Calculated properties

ωB97X-D3(BJ) predicts that the gas-phase reaction Ru(cymene) + Si(OH)(NH2)3 → RuH(OSi(NH2)3)(cymene) (second reactant: a molecular model of a silanol on nitride; surface modeled: silicon nitride; cymene: p-cymene) (remark: the new group bends back onto the metal, which a surface may not allow) has a MBO(Ru–O) for the new bond in the product of 0.50.